crystal & space group & case & functional & remark & result \\
\hline
NbRuBe & Pmma & - & r2SCAN & - & calculated VBM–CBM gap 0.00 eV \\
Ca6Bi2S9 & Cmcm & - & r2SCAN+rVV10 & - & D_calc 3.90 g/cm³; ΔE vs. competing phases 28 meV atom⁻¹; E_coh per atom 4.57 eV/atom \\
NiCoCrNbO6 & R-3 & - & r2SCAN+rVV10 & the magnetic order is undecided & largest local moment 2.51 μ_B; saturation magnetic polarisation J_s 0.45 T; E(lowest non-FM order) − E(FM) -54 meV per magnetic atom \\
BaWS4 & I41/a & - & a fit to the RPA's screening (on r2SCAN's bands) & - & inverse screening length 1.21 Å⁻¹ \\
Sr2TiVO6 & I4/mmm & - & r2SCAN+U & - & incompressibility 182 GPa \\
Hf2In2C(0001) surface & R-3m & - & r2SCAN & - & work function Φ 4.16 eV \\
Nd4Cu3Sb8 & P-42m & - & r2SCAN & 4f levels left out & calculated VBM–CBM gap 0.00 eV \\
CsGaSe2 & C2/c & - & r2SCAN & - & m*_e along the lightest axis 0.46 m0; electron effective mass in the heaviest direction 7.57 m0; energy of the next band above the CBM at the same k-point, relative to the CBM 0.90 eV; minimum interband spacing to the next-higher band over near-edge electron states 0.44 eV; energy of the lowest opposite-spin conduction state above the conduction band minimum 0.00 eV; m_h* along the lightest direction 1.42 m0 \\
CuIn31P31At & Cm & - & r2SCAN+rVV10 & - & net magnetic moment μ 0.00 μB per atom \\
CsRh3O6 & Cm & - & r2SCAN & - & mean atomic volume 17.0 A^3/atom \\
Pd3Cu19Ag2Au12 & C2/m & (001) surface, slab: large & RPBE & - & RPBE adsorption energy of O 2.71 eV; energy of adsorption of OOH (GGA-RPBE) 4.34 eV; RPBE adsorption energy of O relative to that of OOH -1.63 eV \\
WIr8Pb & I4/mmm & - & r2SCAN & - & net magnetic moment μ 0.00 μB per atom \\
Ca8MgCd3As4Te6 & Pm & - & HSE06 & - & calculated E_g^SOC 1.56 eV \\
CaCuN & P42/mmc & (101) surface & r2SCAN & - & surface energy γ 1.26 J m⁻² \\
InGeI3 & R-3 & - & r2SCAN+rVV10 & - & D_calc 4.81 g/cm³; ΔE vs. competing phases 162 meV atom⁻¹; E_coh per atom 2.54 eV/atom \\
HfBeSi & P63/mmc & - & r2SCAN & - & mean atomic volume 14.0 A^3/atom \\